Computed values

crystal; symmetry; system; theory; remark; result; experimental value
Ca2Bi2TeSe3Br2; #8; -; DFT-r2SCAN; -; "hole mass (harmonic mean over directions) 2.089 m_e; energy of mixing from CaBiSe2Br and CaBiTe2Br in the C2/m structure -0.814 meV/atom"; -
CaThBr6; #51; -; r²SCAN+D3(BJ); -; "hole mass (harmonic mean over directions) 1.036 m_e; shear modulus (Hill average) 11.60 GPa; Young's modulus (Hill average) 30.07 GPa; Poisson's ratio (Hill average) 0.296"; -
ordered Cd0.6Hg0.4Te; #44; -; r²SCAN+D3(BJ); -; hole mass (harmonic mean over directions) 0.116 m_e; -
BaSb2O4; #12; -; MS0; -; hole mass (harmonic mean over directions) 2.026 m_e; -
AgAu3Cd2O8; #2; -; DFT-r2SCAN; -; "hole mass (harmonic mean over directions) 2.399 m_e; energy of mixing from Ag2CdO4 and Au2CdO4 in the I41/a structure -3.685 meV/atom"; -
CdSiSbAs; #24; -; GLLB-SC; -; hole mass (harmonic mean over directions) 0.102 m_e; -
ordered KO3I0.5Br0.5; #160; -; DFT-PBEsol; -; "hole mass (harmonic mean over directions) 0.895 m_e; shear modulus (Hill average) 15.06 GPa; Young's modulus (Hill average) 36.90 GPa; elastic constant C11 50.06 GPa; elastic constant C12 15.57 GPa; elastic constant C13 13.54 GPa"; -
Sr2Ag2TeSBr2; #74; -; DFT-PBEsol; -; hole mass (harmonic mean over directions) 0.550 m_e; -
ordered Al4P2.5As0.5Bi; #6; -; HLE17; -; hole mass (harmonic mean over directions) 0.277 m_e; -
HfSn2S2Se4; #12; -; r²SCAN+D3(BJ); -; hole mass (harmonic mean over directions) 0.482 m_e; -
ordered BeZn2.5Hg1.5Te5; #6; -; WC; -; hole mass (harmonic mean over directions) 0.138 m_e; -
Pb7S5Se2; #2; -; DFT-r2SCAN; doubtful; hole mass (harmonic mean over directions) 0.148 m_e; -
Bi2SSeI2; #6; ultrathin sheet, 2 layers; rVV10; -; hole mass (harmonic mean over directions) 1.502 m_e; -
Y2O3; #12; -; DFT-HSE06; -; "hole mass (harmonic mean over directions) 0.903 m_e; shear modulus (Hill average) 49.66 GPa; Young's modulus (Hill average) 134.3 GPa; elastic constant C11 263.7 GPa; elastic constant C12 149.1 GPa; elastic constant C13 98.91 GPa"; Y2O3 (Ia-3): shear modulus 65 GPa, Young's modulus 175 GPa (298 K)
RaPtBr3Cl3; #8; -; DFT-r2SCAN; -; "hole mass (harmonic mean over directions) 1.573 m_e; energy of mixing from RaPtCl6 and RaPtBr6 in the R-3m structure 8.495 meV/atom"; -
Pb3TeSeBr2; #2; -; DFT (LDA); doubtful; hole mass (harmonic mean over directions) 0.438 m_e; -
ordered Sr0.5Ca0.5B2C2; #97; -; DFT-PBEsol; -; "hole mass (harmonic mean over directions) 0.512 m_e; shear modulus (Hill average) 96.74 GPa; Young's modulus (Hill average) 235.2 GPa; highest zone-centre vibration of the computed cell 1282 cm⁻¹; energy of mixing from SrB2C2 and CaB2C2 in the I4/mcm structure 12.00 meV/atom; Poisson's ratio (Hill average) 0.216"; -
RaSr2S3; #164; -; r²SCAN+SOC; -; hole mass (harmonic mean over directions) 0.582 m_e; -
InAl2P2As; #186; -; PBEsol+D3; -; hole mass (harmonic mean over directions) 0.232 m_e; -
Cu2SnCl6; #148; ultrathin sheet, 2 layers; rVV10; -; hole mass (harmonic mean over directions) 1.938 m_e; -
HfPtS4; #12; -; r²SCAN+D3(BJ); -; hole mass (harmonic mean over directions) 0.714 m_e; -
Mg2La2N2SO; #6; -; vdW-DF2; doubtful; hole mass (harmonic mean over directions) 1.662 m_e; -
HfSnS4; #74; -; DFT-r2SCAN; -; "hole mass (harmonic mean over directions) 0.739 m_e; energy of mixing from SnS2 and HfS2 in the Fd-3m structure 56.45 meV/atom"; -
Rb4IrO4; I4/m; -; HISS; "not the ground state; doubtful"; hole mass (harmonic mean over directions) 5.747 m_e; -
InGaS3; #36; ultrathin sheet, 1 layer; HLE17; doubtful; hole mass (harmonic mean over directions) 1.272 m_e; -
CsRbPdH4; #118; -; DFT-r2SCAN; doubtful; hole mass (harmonic mean over directions) 8.789 m_e; -
SrNi2ZnF8; #65; -; HSEsol; doubtful; hole mass (harmonic mean over directions) 7.456 m_e; -
Rb2TeCl4I2; #87; -; LAK; -; hole mass (harmonic mean over directions) 1.323 m_e; -
ordered Li4Sr0.5Ca0.5Bi2; #10; -; DFT-PBEsol; -; "hole mass (harmonic mean over directions) 0.173 m_e; shear modulus (Hill average) 23.83 GPa; Young's modulus (Hill average) 56.30 GPa; highest zone-centre vibration of the computed cell 399.7 cm⁻¹; median energy of the optical transitions 2.864 eV; energy of mixing from Li4SrBi2 and Li4CaBi2 in the R-3m structure 3.312 meV/atom"; -
GaAl7Sb8; Pmm2; -; DFT-PBEsol; -; hole mass (harmonic mean over directions) 0.152 m_e; -
NaLiCO3; #194; -; DFT-r2SCAN; doubtful; hole mass (harmonic mean over directions) 1.877 m_e; -
ordered Cd0.125Hg0.125Zn0.75Te0.875Se0.125; #8; -; DFT-r2SCAN; -; "hole mass (harmonic mean over directions) 0.271 m_e; energy of mixing from CdHgZn6Te8 and CdHgZn6Se8 in the Cm structure 10.04 meV/atom"; -